compound	space group	functional	result
Ag2TcBr4F2	No. 2	r2SCAN+rVV10	electron effective mass at 14° from the normal to the bc plane 4.0 mₑ; electron effective mass along an axis tilted 14 degrees from [01−1] 6.8 mₑ; electron effective mass along an axis tilted 2 degrees from [011] 37 mₑ
Rb2BiF6	No. 14	DFT (r2SCAN)	electron effective mass me* along the b direction 8.9 mₑ; electron effective mass at 22° from the normal to the bc plane 9.5 mₑ; electron effective mass along an axis tilted 5 degrees from [10−1] 23 mₑ